First-principles data

At the GGA-PBE level, Y2Rh (I4/mcm) shows a crystal density of 6.28 g/cm³, a decomposition energy (negative if stable) of 48 meV atom⁻¹, a cohesion energy of 5.30 eV atom⁻¹ and a density of states at the Fermi level of 1.15 per eV per atom.

According to DD-RSH-CAM with spin-orbit coupling, MgI (P3̄m1) has an offset of the lowest direct gap above the band gap calculated with DD-RSH-CAM of 0.46 eV.

According to r²SCAN, half-Heusler TiPdGe has a net spin moment of 0.00 μ_B/atom.

According to DFT-LDA, CuGa₂PS₆ (Cc) has an enthalpy of formation of -0.48 eV atom⁻¹.

At the GGA-PBE level, a (331)-oriented surface of PtBe₂ (Fd3̄m) shows a surface energy of 1.72 J/m².

According to Quantum ESPRESSO (PBE, charged gate), the H/Si₄/NC slab (ε = +1%, ps = 2.45×10¹³ cm⁻²) has a Stark-effect gap shift ΔEg of -64 meV.

According to RPBE energies in a Boltzmann average over cells with 0 to 3 CO, the Pd(111) surface under −2% strain at 60 °C has a Θ_CO of 0.50 ML.

At the r²SCAN+rVV10 level, YTe5 (Cmcm) shows an enthalpy of formation of -0.62 eV atom⁻¹.

According to RPBE, the (101) surface of MoRuAs2 (P21/m) has a RPBE adsorption energy of H of -0.34 eV.

According to the study of a defect (r²SCAN+rVV10, against HSE06's band edges, with one trapped carrier's self-interaction removed), a S dopant on a Cl site (S_Cl) in Sr₂TeCl₂ (P3̄m1) has a ΔEf of the defect at midgap under optimal growth conditions for its formation of 0.18 eV.

At the r²SCAN+rVV10 level, GaZrSe (I4/mmm) shows an enthalpy of formation of -1.10 eV atom⁻¹.

According to r²SCAN, spinel MgRh₂O₄ (Fd3̄m) has a net spin moment of 0.00 μ_B/atom.

At the r²SCAN level, a (201)-oriented surface of IrPtGe (Pnma) shows a work function Φ of 5.09 eV.

At the G0W0 from r²SCAN level, SrMgS2 (R-3m) shows a minimum direct gap from r²SCAN-based G₀W₀ of 4.89 eV and a minimum direct gap minus fundamental gap from G0W0 on top of r2SCAN of 0.45 eV.

At the r²SCAN level, B2 YZn (Pm-3m) (face: (1 0 0)) shows a mean specific surface energy of the Wulff polyhedron of 1.21 J/m², an equilibrium crystal shape (ECS) flatness of 1, a Wulff shape elongation of 1, an equilibrium morphology sphericity of 0.95, an E_f of a 5 nm nanoparticle of -0.169 eV atom⁻¹ and an area fraction of {100} facets in the Wulff shape of 5 %.

According to r²SCAN, ZnAl (P4/nmm) (spin polarization neglected) has an atomic volume of 15.2 Å3/atom.

At the r²SCAN+rVV10 level, In₂ZrI₆ (P2₁/c) shows an atomic volume of 39.0 Å3/atom.

At the r²SCAN level, LuPtGa (Pnma) shows an enthalpy of formation of -1.18 eV atom⁻¹.

At the r²SCAN+rVV10 level, a (001)-oriented surface of AgCuI₂ (P4/nmm) shows an ionisation energy IE at the slab's level of DFT of 5.03 eV and an electron affinity calculated with the slab's functional of 3.67 eV.

According to r²SCAN, a (023)-oriented surface of Zr₃Ni (Cmcm) (spin polarization neglected) has a work function Φ of 3.99 eV.

At the r²SCAN+rVV10 level, BaGa₂SiTe₆ (I422) shows an enthalpy of formation of -0.65 eV atom⁻¹.

According to VASP (PBEsol), GaAs, doped with 10^20.7 cm⁻³ Zn, grown at 900 °C with anion share 0.6 has a log₁₀ of the valence-band hole concentration in cm⁻³ of 20.70, a log10 dopant solubility [cm^-3] of 20.81 and a supersaturation Δμ of -0.0789 eV.

According to r²SCAN, Ni₁₃Sn₃Te₂ (I4/mmm) has a crystal density of 9.58 g/cm³, a cohesion energy of 4.24 eV atom⁻¹ and a density of states at the Fermi level of 0.467 per eV per atom.

At the VASP (PBEsol with hybrid band edges) level, SnS doped to 10^18.7 cm⁻³ with sodium, grown at 370 °C in 10^0 bar of hydrogen with the anion chemical potential a fraction 1 of the way from the anion-poor to the anion-rich limit, and subsequently annealed at 250 °C (remark: hydrogen from H2 or its compound with the anion, whichever gives it the lower chemical potential; an upper limit) shows a common logarithm of the compensating charge per cubic centimetre of 12.